Computed values

Compound & System & Functional & Remark & Result \\
\hline
(101)-oriented α-cristobalite SiO2 with a single-silanol surface concentration of 4.9 × 10¹⁴ cm⁻² & C atom (in C8H11O2Si; bonded to H and 2 C; one of 5 alike) of the adsorbed product of the step O-H* + SiPh(OMe)3 → O-SiPh(OMe)2* + MeOH, 0.61 nm⁻² coverage & r²SCAN ΔSCF on r²SCAN+rVV10 geometries & its lab check passed, but had no case like this; the product may have lower forms & C 1s XPS binding energy referred to the vacuum level of the surface before adsorption and calibrated to a single measured peak 290.40 eV \\
aqueous cleavage of the Ge-Si bond of Ge(OSiH3)(SiH3)2-SiH3 (a cluster model of SiGe under its native oxide) by HF & direct reaction in 1 M etchant without forming an adduct, 3 extra explicit solvent waters & LC-ωPBE-D3(BJ)/SMD//B3LYP-D4 & this method missed its lab check & relative Gibbs energy of the pre-reactive complex (25 °C, separated reactants as zero) 26.8 kJ/mol; Gibbs energy of activation Δ‡G with respect to the separate reactants (Ge-F forms as Ge-Si breaks, transfer of 3 H, T = 25 °C) 162.8 kJ/mol; G_rel of the product complex (25 °C, reference: infinitely separated reactants) 10.3 kJ/mol \\
transition state of the gas-phase ligand metathesis of RhCl(CO)2 with SiH(CH3)3 yielding RhH(CO)2 and SiCl(CH3)3 & step 2 of the 2-step singlet mechanism & ωB97X-D3(BJ) & - & Rh–Cl distance (bond broken in the reaction) 2.41 angstrom; MBO(Rh–Cl) for the bond broken during the reaction 0.52; Si–H distance (bond broken in the reaction) 3.70 angstrom; MBO(Si–H) for the bond broken during the reaction 0.00; Rh-H bond distance (bond that forms during the reaction) 1.57 angstrom; Mayer bond order of the new Rh–H bond made by the reaction 0.89 \\
N3≡Ga• dangling bond near the SiO2/GaN polar-face interfaces & 0.7 Å into the GaN from interface 1, the Ga face, (0001), of GaN against SiO2, total charge 0, reaction: Ga-H + H2O → Ga-OH + H2 & RPBE & one path at one site in one model; an end point may not be fully relaxed; more than one step, with one saddle converged; not checked against measurements & transition state (TS) energy with the non-interacting neutral passivated defect and H2O gas molecule as the reference 1.64 eV \\
In-Ga-Zn oxide (amorphous, 1:3:2 metal atomic ratio) & Zn atom (bonded to 4 O; to 5 O without the defect; 2.21 Å from the defect) at an O vacancy holding two H (charge +2; as one H on metal and a hydroxyl; the missing O was bonded to 1 Ga and 3 Zn; nearest metals Ga at 1.7 Å, Zn at 2.1 Å, Zn at 2.2 Å, Zn at 2.7 Å and Ga at 3.0 Å) & r2SCAN meta-GGA & not checked against measurements; a learned potential made the glass; includes a lasting rearrangement of the glass; without the cell's charged background, about 0.2 eV higher per unit of positive charge; with the core hole its sign may differ & initial-state Zn 1s core-level shift (CLS) from the mean Zn binding energy in the defect-free film 0.44 eV; initial-state zinc 1s core-electron binding energy minus that of the same atom without the defect 0.96 eV \\
bare (0001)-oriented cobalt surface & surface Co atom (bonded to H and 9 Co; level with the adsorbate-free surface's top heavy atom; one of 3 alike) beside the adsorbed product of the step aniline → NHPh* + H* (aniline dissociates at a bond to H), 1.19 nm⁻² coverage & r²SCAN ΔSCF on r²SCAN+rVV10 geometries & its lab check passed, but had no case like this; the product may have lower forms; about the mean of a spin-split line & Co 2p3/2 binding energy shift relative to the substrate peak -0.06 eV; Co 2p3/2 BE shift from the substrate line (initial-state part only) -0.07 eV; final-state relaxation term in BE(Co 2p3/2) − BE(substrate Co 2p3/2) 0.01 eV \\
decomposition step of surface-bound cyclic CH2CH2CH2CH2CH to cyclic CH2CH2CH2CHCH plus adsorbed H on Al/Co-terminated CoAl(110) & - & optB88-vdW//rev-vdW-DF2 & the same calculation in rev-vdW-DF2 missed its lab check & E_a from the adsorbed reactant 0.06 eV \\
the sixth transition state in the aqueous cleavage of the Si-N bond of Si(NHSiH3)3-NH2 (a cluster model of silicon nitride) by water (helped by H3PO4) & 3 further explicit waters, etchant at 1 mol/L, associative path; at this point: Si-N breaks & B3LYP-D4/C-PCM & - & d(Si–N) for the bond to the leaving group 2.629 angstrom; imaginary frequency magnitude 110 1/cm \\